crystal & case & theory & remark & core-level Ir 4f7/2 binding-energy shift (relative to Ir bonded to 9 C in gaseous Ir(EtCp)(cod), after adding the adsorbate-free surface's work function) [eV] \\
\hline
clean Ir(111) surface & Ir atom (bonded to 5 C, and to 3 Ir of the surface) of intact adsorbed (1,5-cyclooctadiene)(ethylcyclopentadienyl)iridium, adsorbed at a surface density of 0.63 × 10¹⁴ per cm² & RPBE ΔSCF on r²SCAN+rVV10 geometries & not checked against measurements; partly dissociated, with a bond stretched by over 18%; less sure for a transition metal in a compound & -0.28 \\